Simulation summary

| Crystal | Space group | System | Method | Remark | Result |
|---|---|---|---|---|---|
| Zn2ZrTiO6 | R3, rhombohedral | - | PBEsol | - | harmonic mean of the directional hole effective masses 1.550 mₑ |
| BST50 (BaSrTi2O6) | P4/mmm, tetragonal | +3% (001) biaxial strain, out-of-plane dimension fixed | PBEsol | doubtful | harmonic mean of the directional hole effective masses 1.184 mₑ |
| CaTaNbO6 | F-43m, cubic | - | PBEsol | doubtful | harmonic mean of the directional hole effective masses 1.483 mₑ |
| MgZnO2 | P3m1, trigonal | - | PBE | - | harmonic mean of the directional hole effective masses 0.846 mₑ |
| willemite-II silicon nitride | - | +3% (001) biaxial strain, out-of-plane dimension fixed | r²SCAN+rVV10 | doubtful | harmonic mean of the directional hole effective masses 1.353 mₑ |
| NaYZr2O6 | Amm2, orthorhombic | at a pressure of 6 GPa | r²SCAN+D3(BJ) | - | harmonic mean of the directional hole effective masses 1.626 mₑ |
| CaNb2O6 | P42/mnm | -2.4% biaxial strain in the (001) plane | r²SCAN | - | harmonic mean of the directional hole effective masses 2.212 mₑ; mean in-plane normal stress in the tension-positive convention -8.167 GPa |
| CuAlPt2F12 | P-1, triclinic | - | optB88-vdW | doubtful | harmonic mean of the directional hole effective masses 4.343 mₑ |
| K3BrI2 | P4/mmm | - | PBEsol | - | harmonic mean of the directional hole effective masses 0.814 mₑ; GH 6.89 GPa; VRH-averaged elastic modulus E 18.05 GPa; elastic constant C11 38.47 GPa; elastic constant C12 4.25 GPa |
| SrGa2TiO6 | P4/mmm | - | r²SCAN | - | harmonic mean of the directional hole effective masses 0.958 mₑ |
| cubic PbTiO3 | Pm-3m | - | PBEsol | - | harmonic mean of the directional hole effective masses 0.410 mₑ |
| Mo4SSeTe6 | Pm, monoclinic | - | rev-vdW-DF2 | doubtful | harmonic mean of the directional hole effective masses 2.123 mₑ |
| GeBi3SbSe7 | P3m1 | - | r²SCAN+rVV10 | - | harmonic mean of the directional hole effective masses 0.262 mₑ |
| Ge3SnTi2O9 | P4/mmm, tetragonal | - | PBEsol | - | harmonic mean of the directional hole effective masses 1.396 mₑ |
| Zn2SnGeN4 | Pc, monoclinic | under biaxial strain of -1.5% in the (010) plane | GLLB-SC | - | harmonic mean of the directional hole effective masses 0.383 mₑ |
| GeBiSb3Te7 | P3m1, trigonal | - | GLLB-SC | - | harmonic mean of the directional hole effective masses 0.050 mₑ |
| GaLuO3 | Cm, monoclinic | - | PBE | doubtful: the cells may differ in a second way, such as a distortion that only some of them made, so their differences needn't come from the stated change | harmonic mean of the directional hole effective masses 2.872 mₑ |
| Mo2SeS3 | - | freestanding sheet, uniaxial strain εxx = -0.8%, x ∥ shortest lattice vector | PBEsol | - | harmonic mean of the directional hole effective masses 0.603 mₑ; energy difference ΔE with respect to the unstrained lattice 0.861 meV per atom; uniaxial membrane stress (negative in compression) -1.062 N/m |
| Sc2Ge2O5 | P-3m1 | - | r²SCAN | doubtful | harmonic mean of the directional hole effective masses 1.862 mₑ |
| HfZrGe2O8 | C2/m, monoclinic | at the lattice parameters of HfZrTi2O8 | r²SCAN+D3(BJ) | - | harmonic mean of the directional hole effective masses 1.133 mₑ |
| bismuth(III) sulfide (Bi2S3) | R-3m, rhombohedral | - | PBE+D3(BJ) | - | harmonic mean of the directional hole effective masses 0.339 mₑ |
| BaPbTi2O6 | P4/mmm, tetragonal | - | mBJ | doubtful | harmonic mean of the directional hole effective masses 0.996 mₑ |
| BaAl2HfO6 | P4/mmm | - | BLYP | - | harmonic mean of the directional hole effective masses 2.165 mₑ |
| MgLu2TiO6 | P4/mmm, tetragonal | - | PBE | - | harmonic mean of the directional hole effective masses 1.239 mₑ |